{"formula": "H5InK2", "sg": "P4/mmm", "xc": "LDA", "Hill shear modulus [GPa]": 12.76, "E_Hill [GPa]": 31.91, "elastic modulus C11 [GPa]": 40.56, "elastic modulus C12 [GPa]": 1.56, "elastic modulus C13 [GPa]": 11.11}
{"formula": "CuBi2MnO6", "sg": "C2/m", "xc": "PBEsol", "remark": "not the ground state", "theoretical VBM–CBM gap [eV]": 0.00}
{"formula": "platinum diboride", "sg": "Pmmn", "xc": "rSCAN", "cell volume per atom [Å³ per atom]": 10.0}
{"formula": "HgMg2S6Zn3", "sg": "P3m1", "xc": "SevenNet-l3i5 (machine-learned potential)", "formation energy from the elements [eV per atom]": -0.88}
{"formula": "VInF3", "sg": "Pm-3m", "xc": "PBEsol+SOC", "net magnetization [μB/atom]": 0.00}
{"formula": "dititanium nitride", "sg": "P-3m1", "case": "+2.4% shear strain between [11-20] and [1-100]", "xc": "GFN1-xTB (tight binding)", "lowest optical phonon frequency at Γ (imaginary shown as negative) [cm-1]": 172.4}
{"formula": "TiNb2Sn", "sg": "Ama2", "xc": "SevenNet-0 (machine-learned potential)", "Hill shear modulus [GPa]": 44.35, "E_Hill [GPa]": 121.3, "isotropic Poisson ratio (VRH)": 0.367, "polycrystalline longitudinal elastic wave velocity vl [km/s]": 5.189, "S-wave velocity of the polycrystalline material [km/s]": 2.377, "Debye characteristic temperature from elastic data [K]": 300.8}
{"formula": "AgOSY", "sg": "R-3m", "xc": "HSE06", "theoretical VBM–CBM gap [eV]": 2.08}